Calculated properties

| crystal | symmetry | theory | Debye temperature ΘD from the average sound velocity [K] |
|---|---|---|---|
| Pt4NiAl2Co3 | Amm2 | PET-OMat-S (machine-learned potential) | 351.7 |